Simulation summary

We ran PBEsol on Ba2AuN (space group R3m, No. 160) (remark: without LO-TO splitting) and found that its highest optical phonon frequency at Γ is 339 1/cm. When CaMg5As4 (space group P-3m1) (-1.5% biaxial strain in the (10-10) plane) is calculated with r2SCAN (remark: without LO-TO splitting), the highest optical phonon frequency at Γ is 296 1/cm.